DFT results

r²SCAN predicts that HfGaGe [Cmcm] has a mean net atomic charge of Hf from Bader analysis of 1.40 e, a mean net atomic charge of Ga from Bader analysis of -0.39 e and a mean net atomic charge of Ge from Bader analysis of -1.02 e.

r²SCAN predicts that Mn2NiZn [P4mm] has a mean net atomic charge of Mn from Bader analysis of 0.31 e, a mean net atomic charge of Ni from Bader analysis of -0.50 e and a mean net atomic charge of Zn from Bader analysis of -0.13 e.

r²SCAN+U+rVV10 gives CoVBr6 [C2/m] a mean net atomic charge of Co from Bader analysis of 1.11 e, a mean net atomic charge of V from Bader analysis of 1.73 e and a mean net atomic charge of Br from Bader analysis of -0.47 e.

r²SCAN gives Rb3InV2O8 [P-3m1] a mean net atomic charge of Rb from Bader analysis of 0.87 e, a mean net atomic charge of In from Bader analysis of 2.07 e, a mean net atomic charge of V from Bader analysis of 2.23 e and a mean net atomic charge of O from Bader analysis of -1.14 e.

r²SCAN+rVV10 predicts that Ba2MnAlS5 [Cmc21] has a mean net atomic charge of Ba from Bader analysis of 1.48 e, a mean net atomic charge of Mn from Bader analysis of 1.34 e, a mean net atomic charge of Al from Bader analysis of 2.33 e and a mean net atomic charge of S from Bader analysis of -1.33 e.

r²SCAN+rVV10 gives Nb2NiSe6 [C2/m] a mean net atomic charge of Ni from Bader analysis of 0.34 e, a mean net atomic charge of Nb from Bader analysis of 1.67 e and a mean net atomic charge of Se from Bader analysis of -0.61 e.

r²SCAN+rVV10 predicts that BaSn2O2(OH)2 [P21/m] has a mean net atomic charge of Ba from Bader analysis of 1.63 e, a mean net atomic charge of Sn from Bader analysis of 1.28 e, a mean net atomic charge of O from Bader analysis of -1.33 e and a mean net atomic charge of H from Bader analysis of 0.57 e.

r²SCAN predicts that Pd8AgSi2 [Immm] has a mean net atomic charge of Pd from Bader analysis of -0.21 e, a mean net atomic charge of Ag from Bader analysis of 0.11 e and a mean net atomic charge of Si from Bader analysis of 0.79 e.

r²SCAN predicts that La3Ga4Si4 [C2/m] has a mean net atomic charge of La from Bader analysis of 1.43 e, a mean net atomic charge of Ga from Bader analysis of -0.36 e and a mean net atomic charge of Si from Bader analysis of -0.71 e.

r²SCAN gives ErPd2Si2 [I4/mmm] a mean net atomic charge of Er from Bader analysis of 1.71 e, a mean net atomic charge of Pd from Bader analysis of -0.84 e and a mean net atomic charge of Si from Bader analysis of -0.01 e.

r²SCAN gives Na2Sn(BO3)2 [R-3] a mean net atomic charge of Na from Bader analysis of 0.88 e, a mean net atomic charge of Sn from Bader analysis of 2.66 e, a mean net atomic charge of B from Bader analysis of 2.42 e and a mean net atomic charge of O from Bader analysis of -1.54 e.

r²SCAN gives NaCuSc2Se4 [Cmcm] a mean net atomic charge of Na from Bader analysis of 0.87 e, a mean net atomic charge of Cu from Bader analysis of 0.33 e, a mean net atomic charge of Sc from Bader analysis of 1.80 e and a mean net atomic charge of Se from Bader analysis of -1.20 e.